formula & space group & case & method & result \\
\hline
ordered CdTe$_{0.75}$Se$_{0.25}$ & P$\bar{4}$3m, cubic & (111)-plane biaxial strain: -0.5% & PBE & energy relative to the unstrained structure 0.499 meV atom⁻¹; average in-plane normal stress (+ tensile, − compressive) -0.344 GPa \\
antimony tritelluride (Sb$_{2}$Te$_{3}$) & R$\bar{3}$m, rhombohedral & uniaxial strain ∥ [11$\bar{2}$0]: +1.5% & LDA & energy relative to the unstrained structure 1.199 meV atom⁻¹; uniaxial tensile stress (negative in compression) 0.818 GPa \\
SnGeSi$_{4}$N$_{8}$ & Pm, monoclinic & (001)-plane biaxial strain: -2% & GFN1-xTB (tight binding) & energy relative to the unstrained structure 8.870 meV atom⁻¹; average in-plane normal stress (+ tensile, − compressive) -6.167 GPa \\
Hg$_{3}$ZnSe$_{2}$TeS & Pm, monoclinic & (001)-plane biaxial strain: +1% & AM05 & energy relative to the unstrained structure 1.405 meV atom⁻¹; average in-plane normal stress (+ tensile, − compressive) 0.782 GPa \\
HgZnSeTe & P2, monoclinic & (001)-plane biaxial strain: +1.5% & MACE-MPA-0 (machine-learned potential) & energy relative to the unstrained structure 1.745 meV atom⁻¹; average in-plane normal stress (+ tensile, − compressive) 0.666 GPa \\
W$_{3}$MoS$_{2}$Se$_{6}$ & P3m1, trigonal & (0001)-plane biaxial strain: +0.8% & GFN1-xTB (tight binding) & energy relative to the unstrained structure 1.441 meV atom⁻¹; average in-plane normal stress (+ tensile, − compressive) 1.534 GPa \\
Sn$_{2}$GeSi$_{3}$N$_{8}$ & Pm, monoclinic & uniaxial strain ∥ [001]: -1.2% & PBE & energy relative to the unstrained structure 1.097 meV atom⁻¹; uniaxial tensile stress (negative in compression) -1.968 GPa \\
10H-carborundum & P3m1, trigonal & uniaxial strain ∥ [1$\bar{1}$00]: +1.2% & PET-MAD-S 1.6 (machine-learned potential) & energy relative to the unstrained structure 2.072 meV atom⁻¹; uniaxial tensile stress (negative in compression) 5.194 GPa \\